| formula | space group | system | theory | wavenumber of the lowest-lying optical phonon at the Brillouin zone centre (negative if imaginary) [cm⁻¹] |
|---|---|---|---|---|
| Ru3Ta5 | P4/mmm | - | MACE-MPA-0 (machine-learned potential) | 54.85 |
| ZnSc4P4S | R3m | - | HSE06 | 30.38 |
| WP2 (tungsten diphosphide) | Cmc21 | +2% biaxial strain in the (001) plane, other dimensions held | PET-OMAD-S (machine-learned potential) | 139.8 |
| MnCuCaGe2 | I-4m2 | - | r2SCAN | 79.32 |
| CuScS2 | P3m1 | - | HSE06 | 94.61 |
| AgSr2Sb | R-3m | - | PBEsol | 60.41 |
| Al2NP | P3m1 | - | BEEF-vdW | 87.03 |
| CdGa2O4 (cadmium gallate) | P-42m | - | r2SCAN | 86.84 |